DFT results

Compound  Space group  Case  Method  Average volume per atom [A^3/atom]
PbCd2SeTe2  P3m1  under 0.5 GPa pressure  HSE06  36.2
Ba2BiBr  R-3m  -  HSE06  43.9